Computed values

Formula; Symmetry; System; Method; Result
hexagonal ZrPdGa; #187; in the NbPdGa lattice; SG4; Fermi velocity averaged over the Fermi surface 5.474 10⁵ m/s
tetragonal BeCdGe2As4; #82; -; hybrid DFT (HSE06); computed minimum direct energy gap 1.125 eV
monoclinic Li2PtO3; #12; +1.5% strain applied along the [100] axis; DFT (r2SCAN); static k value 19.9
orthorhombic Ba2CaF6; #71; -; DFT (PBEsol); "arithmetic mean of the Voigt and Reuss shear moduli 24.51 GPa; VRH Young's modulus 65.59 GPa; Poisson's ratio νH in the Hill approximation 0.338; longitudinal sound speed in the polycrystalline material 4.662 km s⁻¹; shear sound speed (polycrystalline) 2.307 km s⁻¹; θD^el 298.8 K"
WAl; P4/nmm; -; DFT (PBEsol); θD^el 423.0 K
tetragonal SnCd4Se5; #82; (001) biaxial strain, ε = +1%; SG4; "energy relative to the unstrained structure 0.452 meV/atom; ⟨σ∥⟩ (tension positive) 0.278 GPa"
trigonal Sc3HfSb2C2; #156; -; mBEEF; average DOS within approximately ±0.2 eV of the Fermi level 0.464 states/eV per atom
CaCoSn; P4/nmm; -; DFT (PBEsol); "C13 37.10 GPa; C33 90.72 GPa; C44 20.58 GPa; maximum site-projected spin moment 0.575 Bohr magnetons; Poisson's ratio νH in the Hill approximation 0.279; longitudinal sound speed in the polycrystalline material 4.148 km s⁻¹"